[GGA-PBEsol] cubic ZrV3C4 (space group Pm-3m): electronic density of states near the Fermi level (within about 0.2 eV) = 0.552 states/eV per atom, GH = 200.1 GPa, Hill Young's modulus EH = 486.5 GPa, C11 = 605.1 GPa, C12 = 125.6 GPa, C44 = 177.2 GPa
[rev-vdW-DF2] orthorhombic LaZr3 (space group Pmm2): electronic density of states near the Fermi level (within about 0.2 eV) = 1.277 states/eV per atom, Fermi velocity averaged over the Fermi surface = 2.844 10⁵ m/s
[GGA-PBEsol] tetragonal Al4AsS3 (space group I4/mmm), +3.6% uniaxial deformation along [001]: electronic density of states near the Fermi level (within about 0.2 eV) = 0.318 states/eV per atom, total energy per atom referenced to zero strain = 7.818 meV/atom, uniaxial stress (+ tensile, − compressive) = 3.842 GPa
[HSE] orthorhombic Ca2RhAgGa (space group Imm2): electronic density of states near the Fermi level (within about 0.2 eV) = 0.354 states/eV per atom, GH = 25.61 GPa, Hill Young's modulus EH = 66.96 GPa, Poisson's ratio (Voigt–Reuss–Hill average) = 0.307, polycrystalline P-wave velocity = 4.158 km s⁻¹, polycrystalline transverse sound velocity = 2.193 km s⁻¹
[r²SCAN] tetragonal Cu4MnSe4 (space group I-42m): electronic density of states near the Fermi level (within about 0.2 eV) = 0.461 states/eV per atom, spin polarisation near the Fermi level = 48.83 %, max. atomic spin moment ms = 3.876 μB
[LDA] tetragonal LaCoNiAs2 (space group I-4m2), -3% uniaxial deformation along [001]: electronic density of states near the Fermi level (within about 0.2 eV) = 0.929 states/eV per atom, spin polarisation near the Fermi level = -22.53 %, max. atomic spin moment ms = 0.208 μB
[HSE] Zr2TiGa (space group P4/mmm), on the lattice of Zr2TiSn: electronic density of states near the Fermi level (within about 0.2 eV) = 0.772 states/eV per atom
[LDA] cubic Hf2NiAg (space group Fm-3m): electronic density of states near the Fermi level (within about 0.2 eV) = 1.066 states/eV per atom, Fermi velocity averaged over the Fermi surface = 3.647 10⁵ m/s